## ordered Sn$_{0.5}$Ge$_{0.5}$F$_{3}$ in No. 15
DFT (r2SCAN) results
number of 4p electrons per germanium atom in filled states: 0.7
normalized first moment of the occupied Ge 4p projected density of states about the VBM: -5.46 eV
number of 2p electrons per fluorine atom in filled states: 5.6
normalized first moment of the occupied F 2p projected density of states about the VBM: -3.52 eV

## SrMn2O4 in Pbcm
r²SCAN+U results
number of 3d electrons per manganese atom in filled states: 4.9
normalized first moment of the occupied Mn 3d projected density of states about the VBM: -2.99 eV
number of 2p electrons per oxygen atom in filled states: 5.1
normalized first moment of the occupied O 2p projected density of states about the VBM: -2.37 eV

## maricite sodium nickel phosphate
r²SCAN+U results
number of 3d electrons per nickel atom in filled states: 8.2
normalized first moment of the occupied Ni 3d projected density of states about the VBM: -2.58 eV
number of 3p electrons per phosphorus atom in filled states: 1.1
normalized first moment of the occupied P 3p projected density of states about the VBM: -5.21 eV
number of 2p electrons per oxygen atom in filled states: 5.1
normalized first moment of the occupied O 2p projected density of states about the VBM: -2.96 eV

## TlMgUCl6 in P-31c
r²SCAN+U results
number of 3p electrons per chlorine atom in filled states: 5.5
normalized first moment of the occupied Cl 3p projected density of states about the VBM: -4.11 eV

## K2Se5S4 in P1
r²SCAN+rVV10 results
number of 3p electrons per potassium atom in filled states: 6.0
normalized first moment of the occupied K 3p projected density of states about the VBM: -13.69 eV
number of 4p electrons per selenium atom in filled states: 4.2
normalized first moment of the occupied Se 4p projected density of states about the VBM: -2.96 eV
number of 3p electrons per sulfur atom in filled states: 4.2
normalized first moment of the occupied S 3p projected density of states about the VBM: -3.89 eV

## ordered MgIn$_{0.75}$Al$_{0.25}$ in No. 123
DFT (r2SCAN) results
number of 5s electrons per indium atom in filled states: 1.5
centre of gravity of the occupied In 5s states with respect to the Fermi energy: -5.36 eV
number of 5p electrons per indium atom in filled states: 2.7
centre of gravity of the occupied In 5p states with respect to the Fermi energy: -3.04 eV
number of 3p electrons per aluminum atom in filled states: 2.8
centre of gravity of the occupied Al 3p states with respect to the Fermi energy: -3.02 eV

## Fr$_{2}$TlCl$_{3}$ in No. 167
r²SCAN+rVV10 results
number of 6s electrons per thallium atom in filled states: 1.9
normalized first moment of the occupied Tl 6s projected density of states about the VBM: -3.57 eV
number of 6p electrons per thallium atom in filled states: 0.7
number of 3p electrons per chlorine atom in filled states: 5.7
normalized first moment of the occupied Cl 3p projected density of states about the VBM: -1.42 eV

## Rb$_{3}$PbF$_{7}$ in No. 8
DFT (r2SCAN) results
number of 2p electrons per fluorine atom in filled states: 5.7
normalized first moment of the occupied F 2p projected density of states about the VBM: -1.41 eV

## BiInGeO$_{5}$ in No. 15
DFT (r2SCAN) results
number of 5p electrons per indium atom in filled states: 0.7
normalized first moment of the occupied In 5p projected density of states about the VBM: -3.30 eV
number of 4s electrons per germanium atom in filled states: 0.6
normalized first moment of the occupied Ge 4s projected density of states about the VBM: -6.67 eV
number of 4p electrons per germanium atom in filled states: 1.0
normalized first moment of the occupied Ge 4p projected density of states about the VBM: -3.71 eV

## Dy$_{2}$MgGe$_{2}$ in No. 127
DFT (r2SCAN) results
number of 5d electrons per dysprosium atom in filled states: 2.3
centre of gravity of the occupied Dy 5d states with respect to the Fermi energy: -2.17 eV
number of 4s electrons per germanium atom in filled states: 1.4
centre of gravity of the occupied Ge 4s states with respect to the Fermi energy: -8.81 eV
number of 4p electrons per germanium atom in filled states: 3.2
centre of gravity of the occupied Ge 4p states with respect to the Fermi energy: -2.67 eV

## Lu$_{2}$MgCrO$_{6}$ in No. 2
r²SCAN+U results
number of 5d electrons per lutetium atom in filled states: 1.2
normalized first moment of the occupied Lu 5d projected density of states about the VBM: -3.38 eV
number of 4f electrons per lutetium atom in filled states: 14
normalized first moment of the occupied Lu 4f projected density of states about the VBM: -2.64 eV
number of 3d electrons per chromium atom in filled states: 3.9
normalized first moment of the occupied Cr 3d projected density of states about the VBM: -3.07 eV

## Sn$_{2}$GeS$_{4}$ in No. 14
r²SCAN+rVV10 results
number of 3p electrons per sulfur atom in filled states: 4.6
normalized first moment of the occupied S 3p projected density of states about the VBM: -2.59 eV

## Li2Ba6Pb3(P4O13)2(P2O7)2 in P-1
DFT (r2SCAN) results
number of 5p electrons per barium atom in filled states: 5.9
normalized first moment of the occupied Ba 5p projected density of states about the VBM: -10.26 eV
number of 6s electrons per lead atom in filled states: 1.9
normalized first moment of the occupied Pb 6s projected density of states about the VBM: -4.95 eV
number of 6p electrons per lead atom in filled states: 0.8
normalized first moment of the occupied Pb 6p projected density of states about the VBM: -3.54 eV

## ZnPdScO$_{4}$ in No. 15
DFT (r2SCAN) results
number of 3d electrons per zinc atom in filled states: 9.9
normalized first moment of the occupied Zn 3d projected density of states about the VBM: -5.63 eV
number of 4d electrons per palladium atom in filled states: 8.2
normalized first moment of the occupied Pd 4d projected density of states about the VBM: -3.48 eV
number of 3d electrons per scandium atom in filled states: 1.2
normalized first moment of the occupied Sc 3d projected density of states about the VBM: -4.23 eV

## C$_{4}$H$_{12}$Br$_{4}$PtS$_{2}$ in No. 14
r²SCAN+rVV10 results
number of 5d electrons per platinum atom in filled states: 8.3
normalized first moment of the occupied Pt 5d projected density of states about the VBM: -3.33 eV
number of 2p electrons per carbon atom in filled states: 3.4
number of 1s electrons per hydrogen atom in filled states: 0.6
normalized first moment of the occupied H 1s projected density of states about the VBM: -4.94 eV
number of 3p electrons per sulfur atom in filled states: 3.9

## PaPuS$_{3}$ in No. 62
DFT (r2SCAN) results
number of 6d electrons per protactinium atom in filled states: 2.5
number of 5f electrons per protactinium atom in filled states: 1.8
centre of gravity of the occupied Pa 5f states with respect to the Fermi energy: -1.52 eV
number of 6d electrons per plutonium atom in filled states: 2.0
number of 5f electrons per plutonium atom in filled states: 5.5
centre of gravity of the occupied Pu 5f states with respect to the Fermi energy: -0.87 eV

## ordered Ba$_{3}$AsI$_{1.5}$Cl$_{0.5}$ in No. 12
r²SCAN+rVV10 results
number of 5p electrons per iodine atom in filled states: 5.7
centre of gravity of the occupied I 5p states with respect to the Fermi energy: -5.50 eV
number of 3p electrons per chlorine atom in filled states: 5.8
centre of gravity of the occupied Cl 3p states with respect to the Fermi energy: -6.76 eV

## Ba$_{3}$In$_{2}$WO$_{9}$ in No. 71
DFT (r2SCAN) results
number of 5d electrons per tungsten atom in filled states: 3.1
normalized first moment of the occupied W 5d projected density of states about the VBM: -4.72 eV
number of 2p electrons per oxygen atom in filled states: 5.1
normalized first moment of the occupied O 2p projected density of states about the VBM: -2.28 eV

## Gd$_{2}$OSe$_{2}$ in No. 62
DFT (r2SCAN) results
number of 4p electrons per selenium atom in filled states: 4.7
normalized first moment of the occupied Se 4p projected density of states about the VBM: -1.73 eV

## ordered Cs$_{0.375}$Rb$_{0.5}$K$_{0.125}$F in No. 166
DFT (r2SCAN) results
number of 5p electrons per cesium atom in filled states: 5.9
normalized first moment of the occupied Cs 5p projected density of states about the VBM: -5.25 eV
number of 4p electrons per rubidium atom in filled states: 6.0
normalized first moment of the occupied Rb 4p projected density of states about the VBM: -7.59 eV
number of 3p electrons per potassium atom in filled states: 6.0
normalized first moment of the occupied K 3p projected density of states about the VBM: -10.65 eV

## Ce$_{2}$Co$_{3}$Ge$_{5}$ in No. 72
DFT (r2SCAN) results
number of 4s electrons per germanium atom in filled states: 1.3
centre of gravity of the occupied Ge 4s states with respect to the Fermi energy: -8.84 eV
number of 4p electrons per germanium atom in filled states: 2.7
centre of gravity of the occupied Ge 4p states with respect to the Fermi energy: -3.34 eV

## C7H5Cl2FN2O3 in P-1
r²SCAN+rVV10 results
number of 2p electrons per carbon atom in filled states: 2.3
normalized first moment of the occupied C 2p projected density of states about the VBM: -6.14 eV
number of 1s electrons per hydrogen atom in filled states: 0.5
normalized first moment of the occupied H 1s projected density of states about the VBM: -7.06 eV
number of 2p electrons per oxygen atom in filled states: 4.5
normalized first moment of the occupied O 2p projected density of states about the VBM: -4.93 eV

## AgCu$_{2}$GeSe$_{4}$ in No. 121
DFT (r2SCAN) results
number of 4d electrons per silver atom in filled states: 9.8
centre of gravity of the occupied Ag 4d states with respect to the Fermi energy: -3.68 eV
number of 3d electrons per copper atom in filled states: 9.7
centre of gravity of the occupied Cu 3d states with respect to the Fermi energy: -2.09 eV
number of 4s electrons per germanium atom in filled states: 1.4
centre of gravity of the occupied Ge 4s states with respect to the Fermi energy: -9.74 eV

## L21 Fe$_{2}$TiGa
DFT (r2SCAN) results
number of 4p electrons per gallium atom in filled states: 2.9
centre of gravity of the occupied Ga 4p states with respect to the Fermi energy: -3.35 eV